Simulation summary

(100)-oriented freestanding β-Ga₂O₃ (C2/m) film 6 cation layers thick, hkl for a 12.2 × 3.0 × 5.8 Å cell, 2×1 in-plane cell, +2 H₂O per face per 35 Å² by r2SCAN+rVV10 (remark: not checked against measurements; sensitive to the arrangement of H) -> distance between cation planes 1 and 2, counting from the side with the higher vacuum potential 2.974 Å, distance between cation planes 2 and 3, counting from the side with the higher vacuum potential 2.975 Å, distance between cation planes 3 and 4, counting from the side with the higher vacuum potential 2.969 Å, distance between cation planes 4 and 5, counting from the side with the higher vacuum potential 2.957 Å, distance between cation planes 5 and 6, counting from the side with the higher vacuum potential 2.969 Å
Ni on Se's site in free-standing monolayer 2H-MoSe2 by HSE -> equilibrium charge state at midgap 0.00 e, most positive thermodynamically stable charge 1 e, lower limit of the stable charge-state range -1 e
the gas-phase dissociative electron attachment e⁻ + GeH2(OH)2 → GeH(OH)2 + H⁻ by PBE0-D3(BJ)//ωB97X-D3(BJ) (remark: not checked against measurements) -> 0 K thermochemical threshold energy 2.77 eV
SiMe2(NMe2)2 adsorbed on Si0.5Ge0.5(100), with OH on each dimer's Si and H on its Ge, on alternate sides of the row, molecular adsorbate, areal density 0.82 nm⁻² by ωB97M-V//r2SCAN+rVV10 (remark: not checked against measurements; one random arrangement of the alloy) -> E_slab+ads − E_slab − E_ads,free -0.88 eV
an extra F atom in amorphous Ti42Si8N50, mean over cells by r²SCAN (remark: not checked against measurements; a most stable site has a host atom moved to another place, and a lower one may have been missed; a learned potential made the glass) -> zero-point correction to the solution energy at the most stable site (from F2 gas) 0.02 eV, zero-point correction to the activation energy of diffusion 0.00 eV
Ge(111):H (1 H per top Ge), etch step (*Ge)SiH2F + H2O(g) → *GeH + SiH2F(OH)(g) (H2O breaking the last Si-Ge back bond), computational cell spanning 1.25 nm² in the surface plane by r2SCAN+rVV10 (remark: this method missed its lab check on barriers) -> activation barrier relative to the adsorbed reactants 1.05 eV, TS energy relative to isolated reactants 0.74 eV, reverse barrier from the adsorbed products 1.68 eV, effective activation energy Ea,eff (largest rise from any state to any subsequent state, desorption included) 1.05 eV
wurtzite-structure AlN with 33.3% of its cation sites occupied by In, uniform switching path through layered-hexagonal, (0001) film, ε_biax = -3%, one quasirandom Al₃₂In₁₆N₄₈ cell by HSE06 on r2SCAN+rVV10 geometries (remark: not checked against measurements) -> energy barrier to polarisation reversal, ΔEb 675.8 meV per formula unit
O-site N dopant in amorphous InGaZnO (In/Ga/Zn = 1/3/2), on O site, pre-defect bond distances to Ga/In/In = 1.87/2.07/2.07 Å by HSE06 (relaxed in HSE06) (remark: a learned potential made the glass; not checked against measurements, and a related check on crystals missed; the RPA puts such levels lower in energy; one site in one model) -> (+1/-1) charge transition level below the CBM 1.30 eV
B in place of Ga at the 180° domain wall on (21-30) in wurtzite GaN, an IDB* with a kink every 2½ cells, whose step moves those kinks, charge 0, one defect per 87 Å² of wall by LDA on r2SCAN+rVV10 geometries (remark: not checked against measurements) -> easier-direction activation barrier for a domain-wall step across the defect 1.107 eV, activation energy of the single wall step that crosses the defect, taken in the harder direction 1.108 eV, overall barrier to wall passage through the defect, lower-barrier direction 1.395 eV, maximum cumulative energy rise as the domain wall passes the defect, harder direction 1.395 eV, pristine-wall migration barrier for the same area of wall 1.146 eV
wurtzite-structure ZnO with 33.3% of its cation sites occupied by Mg, (0001) layer biaxially strained by +1%, one Zn₃₂Mg₁₆O₄₈ quasirandom cell, no configurational averaging by GGA-PBEsol (remark: the same calculation in HSE06 missed its lab check) -> calculated electronic band gap (counting any defect levels) 1.49 eV
(111) surface of copper with one adatom, reaction Cu* + HCl(g) + pyridine(g) → CuCl(py)(g) + 0.5 H2(g) (py = pyridine) at the added Cu atom (originally bonded to 3 Cu), simulation cell with a 1.37 nm² cross-section parallel to the surface by r2SCAN+rVV10 (remark: not checked against measurements) -> net reaction energy per atom removed -0.79 eV
amorphous HfO₂ film on amorphous Al₂O₃, interstitial H (charge -1; 4.2 Å into the amorphous HfO2 from the interface; nearest its centre are H at 0.0 Å, Hf at 2.0 Å and Hf at 2.0 Å) in a stack by PBEsol on HSE06 geometries (remark: atoms' shifts narrowly missed their lab check; one small model of the interface; includes a wider rearrangement of the stack) -> defect-induced ΔEB(Hf 4f) (initial state, one atom 2.0 Å from the defect center, lower of 2 distinct values there) -0.13 eV, defect-induced ΔEB(Hf 4f) (initial state, one atom 2.0 Å from the defect center, higher of 2 distinct values there) 0.11 eV, mean initial-state O 1s core-level shift (CLS) in binding energy due to the defect for 2 atoms at 2.4 Å from its centre (lower in value of 2 inequivalent sets there) 0.14 eV, defect-induced ΔEB(O 1s) (initial state, one atom 2.4 Å from the defect center, higher of 2 distinct values there) 0.32 eV, defect-induced initial-state O 1s core-level shift for one atom 2.6 Å from the defect center 0.08 eV, defect-induced initial-state O 1s core-level shift for one atom 2.7 Å from the defect center -0.11 eV
column-ordered wurtzite AlN with dopants occupying complete c-axis columns (Mg on 12.5% and Hf on 12.5% of all cation sites), σ = 0, Al₃₆Mg₆Hf₆N₄₈ supercell, monodomain by r2SCAN+rVV10 -> clamped-ion term e33^(0) -0.41 C/m², internal-strain contribution to the piezoelectric constant e33 2.45 C/m², unrelaxed-ion elastic constant C33 418 GPa
aqueous reaction H2O + H8O12Si4 (SMILES O[Si]1(O)O[Si](O)(O)O[Si](O)(O)O[Si](O)(O)O1) → Si(OH)3(OSi(OH)2(OSi(OH)2(OSi(OH)3))), purely implicit solvation in pure water, undissociated molecules at 1 M by ωB97M-V/C-PCM//B3LYP-D4 (remark: checked against only a few measurements) -> reaction free energy at 25 °C 16.5 kJ/mol
anation of [Ru(H₂O)₆]³⁺ by HO₂⁻ in aqueous medium to yield [Ru(HO₂)(H₂O)₅]²⁺ and H₂O, ligand, in any protonation state: peroxide by r2SCAN-D4/SMD//B3LYP-D4 with no outer waters (remark: the same calculation in ωB97M-V/SMD missed its lab check; the method's mean absolute error on like measurements is 8.8 log units) -> log₁₀ K_bind (25 °C) 34.5
Al(111)/wz-Al₀.₆₇Sc₀.₃₃N(0001)/Al(111) heterostructure under short-circuit conditions, 12 cation planes thick, ordered alloy with zigzag chains of the rarer cation, fcc Al strained to fit the film, abrupt single-domain model, at the interface that the polarization points away from by r2SCAN+rVV10 (remark: not checked against measurements; an electrode reconstructed) -> number of contacts per unit area between film N and electrode Al atoms 10.9 per nm², shortest N(film)–Al(electrode) distance 1.92 Å, mean contact distance between the film's nitrogen and the electrode's aluminum atoms 1.95 Å, number of contacts per unit area between film Sc and electrode Al atoms 14.5 per nm², shortest Sc(film)–Al(electrode) distance 2.97 Å, mean contact distance between the film's scandium and the electrode's aluminum atoms 3.24 Å
gaseous MoF5(NHMe)⁻, doublet, anion of: pentafluoro(methylamido)molybdenum by ωB97X-D3(BJ) -> q_Hirshfeld(Mo) 0.84 e, Hirshfeld q_min(F) -0.39 e, most positive F net atomic charge by Hirshfeld partitioning -0.30 e, Hirshfeld charge on the methylamido ligand -0.19 e, integrated spin density on the Mo atom (Hirshfeld partitioning) 0.83, lowest Hirshfeld atomic spin density among the F atoms 0.00
dissociation step CHOH(a) → CH(a) + OH(a) on the Si-terminated C49-TiSi₂(021) slab (bulk cell with a < c < b) by harmonic transition-state theory on RPBE//rev-vdW-DF2 -> log10 of the forward rate coefficient in s⁻¹ at 200 °C 6.8, log10 of the forward rate coefficient in s⁻¹ at 300 °C 7.9, log10 of the forward rate coefficient in s⁻¹ at 400 °C 8.7, log10 of the backward rate constant in site⁻¹ s⁻¹ at 300 °C and unit coverages -11.6
surface reaction RuCl₂_ads → RuCl_ads + Cl_ads on single-crystal Ru(0001) by rev-vdW-DF2 (remark: this method missed its lab check) -> intrinsic activation energy of the surface step, from the adsorbed reactant 0.30 eV
Ta(NH₂)Cl(ads) → TaCl(ads) + NH₂(ads) on ε-TaN(101̄1) (N termination) by rev-vdW-DF2 (remark: this method missed its lab check) -> intrinsic activation energy of the surface step, from the adsorbed reactant 0.69 eV
H out-diffusion at Al-terminated Al₃Ta(110), the most weakly bound atom of an adsorbed layer of 10.0 H atoms/nm² (7 per cell), with the others left on the surface, from its most stable site up to 2.15 Å deep to that on the surface, no tunneling by RPBE + harmonic transition-state theory on rescaled rev-vdW-DF2 geometries and vibrations (remark: not checked against measurements) -> base-10 logarithm of the rate constant in s⁻¹ at 200 °C 10.8, base-10 logarithm of the rate constant in s⁻¹ at 300 °C 11.2, base-10 logarithm of the rate constant in s⁻¹ at 400 °C 11.5
elementary step CH₂CCHC* + O* → CHCCHC* + OH* on Rh(111) by rev-vdW-DF2 (remark: this method missed its lab check) -> activation energy relative to the separately adsorbed reactants 1.54 eV
ZrSi₂ [Cmcm, No. 63], Zr-rich by 0.2 at.% by RPBE + transition-state theory with r2SCAN vibrations (remark: the same calculation in r2SCAN missed its lab check on diffusion in compounds; a lower path may exist) -> diffusion activation energy Q of Zr in the c direction at 300 °C (net atomic transport, not tracer) 1.78 eV, log10 of the mass-transport (non-tracer) diffusion coefficient of Zr along the c axis in cm²/s at 100 °C -32.0, log10 of the mass-transport (non-tracer) diffusion coefficient of Zr along the c axis in cm²/s at 300 °C -23.7, log10 of the mass-transport (non-tracer) diffusion coefficient of Zr along the c axis in cm²/s at 400 °C -21.3
Sc-doped t-HfO₂ (P42/nmc) with 6.25% cation substitution, 1.56% charge-compensating and 3.12% uncompensated O vacancies per O site, zero stress, one Hf₃₀Sc₂O₆₁ special quasirandom structure (SQS) by r2SCAN+rVV10 (remark: not checked against measurements; the tetragonal cell is distorted, and is tetragonal only on average) -> mean electronic dielectric constant 5.03